Calculated properties

crystal  method  remark  result
tetragonal Sm2O2Te(103)/cubic barium stannate (110)  r2SCAN+rVV10  -  work of separation 1.64 J m-2; shortest interfacial contact distance 2.16 angstrom; dipole-induced potential shift at the interface -0.648 eV
tetragonal CsAgO(100)/hexagonal gallium nitride (10-10), coincidence cell 2  r2SCAN+rVV10  -  work of separation 0.930 J m-2; shortest interfacial contact distance 1.81 angstrom; dipole-induced potential shift at the interface -1.83 eV
tetragonal Ag2BaGeS4(100)/hexagonal BaAgP(0001)  r2SCAN+rVV10  -  work of separation 0.728 J m-2; shortest interfacial contact distance 3.14 angstrom; dipole-induced potential shift at the interface 2.60 eV
cubic Ni3Ge(110)/orthorhombic Ge2ON2(110)  r2SCAN+rVV10  this method failed a lab check: work of separation  work of separation 2.53 J m-2
Cmce BaSiN2(010) on Pnma GdScO3(001), fit 2  r2SCAN+rVV10  -  work of separation 0.812 J m-2; shortest interfacial contact distance 2.47 angstrom
tetragonal MgAs4(101)/cubic gallium arsenide (100), coincidence cell 2  r2SCAN+rVV10  -  work of separation 1.32 J m-2; shortest interfacial contact distance 2.42 angstrom; dipole-induced potential shift at the interface -0.486 eV
Fm-3m YSe(100) on F-43m AlSb(100)  r2SCAN+rVV10  this method failed a lab check: work of separation  work of separation 0.994 J m-2
β-NaN3(01-12)/hexagonal boron nitride (0001)  r2SCAN+rVV10  -  work of separation 0.264 J m-2; shortest interfacial contact distance 3.01 angstrom; dipole-induced potential shift at the interface 0.263 eV
bcc tungsten(110)/orthorhombic SrSi6N8(100)  r2SCAN+rVV10  this method failed a lab check: work of separation  work of separation 3.16 J m-2
orthorhombic Ba2ZnBi2(011)/rhombohedral indium monoselenide (0001), coincidence cell 2  r2SCAN+rVV10  -  work of separation 0.323 J m-2; shortest interfacial contact distance 2.46 angstrom; dipole-induced potential shift at the interface -0.681 eV
Fm-3m Pd(100) on Pnma GeSe(100)  r2SCAN+rVV10  this method failed a lab check: work of separation  work of separation 2.16 J m-2
Fm-3m PaN(100) on I4/mcm Co2B(211)  r2SCAN+rVV10  -  work of separation 3.39 J m-2; shortest interfacial contact distance 2.61 angstrom; contact potential difference -2.44 eV
P43212 SiO2(101) on I-42d CuInS2(110)  r2SCAN+rVV10  -  work of separation 1.58 J m-2; shortest interfacial contact distance 2.01 angstrom; dipole-induced potential shift at the interface 1.58 eV
orthorhombic germanium selenide (100)/trigonal Ag2BaS2(0001)  r2SCAN+rVV10  -  work of separation 0.637 J m-2; shortest interfacial contact distance 2.70 angstrom; dipole-induced potential shift at the interface -0.294 eV
zinc-blende aluminum antimonide (110)/tetragonal germanium dioxide (110)  r2SCAN+rVV10  -  work of separation 1.50 J m-2; shortest interfacial contact distance 1.83 angstrom; dipole-induced potential shift at the interface -0.987 eV
cubic SiC2N4(100)/tetragonal AlGaAs2(100) [zincblende (110)], coincidence cell 3  r2SCAN+rVV10  -  work of separation 0.890 J m-2; shortest interfacial contact distance 1.82 angstrom; dipole-induced potential shift at the interface 1.31 eV